| crystal | symmetry | system | theory | remark | result |
|---|---|---|---|---|---|
| a free-standing (100) film of 8 cation layers cut from rock salt (Fm-3m) AlN | - | 2×2 cell, with 2 H2O taken up on each face per 32 Å² cell | PBEsol on r2SCAN+rVV10 geometries | not checked against measurements; it may have no barrier to the lower form; sensitive to the arrangement of H; only metastable | magnitude of the vacuum-level offset between the two faces 0.00 eV |
| zinc-blende gallium arsenide | - | Ti_Ga, charge -1, spin 1, about Td symmetry, nucleus: As with 3 Ga at 2.42 to 2.43 Å and 1 Ti at 2.54 Å, 2.54 Å from the atom with the most spin, mean of 4 alike | PBEsol on HSE06 geometries | the isotropic part lacks core polarization; in a test radical the isotropic part was over 25% off the all-electron value | ⁷⁵As isotropic hyperfine coupling constant a_iso -39.3 MHz; ⁷⁵As anisotropic hyperfine constant b (A∥ = a + 2b) -2.40 MHz |
| SiO2(101) (α-cristobalite, 4.9 single silanols/nm²) | - | reaction Si-O-H* + InMe3 → Si-O-InMe2* + CH4 (next cycle's ligand exchange; following O-H* + SiCl4 → O-SiCl3* + HCl and then O-SiCl3* + H2O → O-SiCl2(OH)* + HCl and then O-SiCl2(OH)* + H2O → O-SiCl(OH)2* + HCl and then O-SiCl(OH)2* + H2O → O-Si(OH)3* + HCl; the grafted Si is bonded to one O of the surface), 1.63 nm² cell | transition-state theory on HSE06-D3(BJ)//r2SCAN+rVV10 with a ωB97M-V cluster correction | r2SCAN+rVV10 missed its lab check on barriers | log10 of the first-order rate constant in s⁻¹ for barrier crossing from the adsorbed state at 300 °C 6.6; log10 of the first-order rate constant in s⁻¹ for barrier crossing from the adsorbed state at 400 °C 7.5 |
| hydroxylated α-Al2O3(1-102), with 4.1 terminal OH and 4.1 bridging OH per nm² | - | Hf atom (bonded to 4 Cl, and to 3 O of the surface) of intact adsorbed HfCl4, coverage 0.82 per nm² | HSE06 ΔSCF on r2SCAN+rVV10 geometries | not checked against measurements; a bond of the surface opens; less sure for a transition metal in a compound | Hf 4f7/2 chemical shift referenced to the hafnium atom bonded to 4 Cl in the free HfCl4 molecule -2.20 eV |
| 4H-SiC | P63mc | Mg on Si's site next to interstitial C, on the quasi-cubic site of Si, net spin 0 μB at charge +2 and 1 μB at charge +1, in a metastable form at charge +2 | DD-r2SCAN | it has rearranged away from the named sites; the same atoms are lower as another defect; such values missed their lab check | energy released on relaxing charge state +2 from the equilibrium geometry of charge state +1 to its own 0.55 eV; electron–phonon coupling strength (Huang–Rhys factor) in charge state +2, from the geometry of charge state +1 8.3; effective phonon energy at charge +2, +2/+1 configuration coordinate 61 meV; energy released on relaxing charge state +1 from the equilibrium geometry of charge state +2 to its own 0.54 eV; electron–phonon coupling strength (Huang–Rhys factor) in charge state +1, from the geometry of charge state +2 8.5; effective phonon energy at charge +1, +2/+1 configuration coordinate 58 meV |
| C | Fd-3m | Ti on C's site, charge +1, spin 1/2, about C1 symmetry, nucleus: Ti with 12 C at 1.81 to 2.61 Å, part of the defect and with the most spin | PBEsol on HSE06 geometries | transition-metal guests' couplings missed their lab check; the orbital term is left out, and may be large | axial component of the ⁴⁷Ti hyperfine tensor, (A∥ − a_iso)/2 -4.25 MHz |
| reaction of InClI2 with HI to form InI3 and HCl in the gas phase | - | - | ωB97M-V//ωB97X-D3(BJ) | - | quantum tunnelling correction factor at 100 °C from the Eckart model for the highest transition state 1; quantum tunnelling correction factor at 200 °C from the Eckart model for the highest transition state 1; quantum tunnelling correction factor at 300 °C from the Eckart model for the highest transition state 1; quantum tunnelling correction factor at 400 °C from the Eckart model for the highest transition state 1 |
| F at the coincidence interface of Cu(111) with C-terminated 3C-SiC(-1-1-1) | - | most stable site, one solute atom per 0.72 nm², matched at 13:9 surface cells, rotated by 13.9°, SiC strained by -1.4% and -1.4% | r²SCAN | an idealized interface, with no sites tried inside the SiC | minimum F-Cu distance from the solute 2.09 Å; Bader charge of the F solute -0.75 e; fluorine solute atomic volume from Voronoi analysis 11.6 Å^3 |
| gas-phase reaction Hf(MeCp)2(CH3)2 + Si(OH)2(OSiH3)2 → Hf(OSi(OH)(OSiH3)2)(MeCp)2(CH3) + CH4 | - | second reactant: a molecular model of a geminal silanol; surface modeled: silica | ωB97M-V//ωB97X-D3(BJ) | - | quantum tunnelling correction factor at 100 °C from the Eckart model for the highest transition state 1; quantum tunnelling correction factor at 200 °C from the Eckart model for the highest transition state 1; quantum tunnelling correction factor at 300 °C from the Eckart model for the highest transition state 1; quantum tunnelling correction factor at 400 °C from the Eckart model for the highest transition state 1 |
| Si-N bond breaking in silicon nitride (modeled by the cluster Si(NH2)F2-N(SiH3)2) by an aqueous etchant of HF plus HCl | - | 3 further explicit waters, etchant at 1 mol/L, its parts already together, associative path | PBE0-D3(BJ)/SMD//B3LYP-D4 | this method missed its lab check; in ωB97M-V/SMD it lies below a neighboring minimum, so is no barrier from that side | Gibbs free energy of the first transition state (Si-F bond formation and H transfer) relative to the separated reactants at 25 °C 19.8 kJ mol⁻¹; free energy of the third activated complex (H transfer) relative to the sum of the individual reactant free energies at 25 °C -32.5 kJ mol⁻¹ |
| wurtzite ZnO | P63mc | Ir on Zn's site, charge +2, spin 1/2, about Cs symmetry, nucleus: O with 4 Zn at 1.94 to 1.98 Å, 5.05 Å from the atom with the most spin, mean of 2 alike | r2SCAN on HSE06 geometries | sensitive to the k-mesh; rough, as it's sensitive to the k-mesh; in a test radical the isotropic part was over 25% off the all-electron value | isotropic part of the ¹⁷O hyperfine tensor -4.86 MHz; A_dip(¹⁷O) (A∥ = A_iso + 2A_dip) -1.15 MHz |
| diamond-cubic Ge | Fd-3m | Pd on Ge's site, at the measured lattice, charge 0, atom: Ge with 1 Pd at 2.38 Å and 3 Ge at 2.40 to 2.46 Å, 2.4 Å from the defect | HSE06 ΔSCF on r2SCAN geometries | such values missed their lab check; the ground state's spin is unsure; one k-point can split like atoms by about 0.3 eV | binding-energy shift of the Ge 2p photoemission peak from its position in the defect-free material -0.70 eV |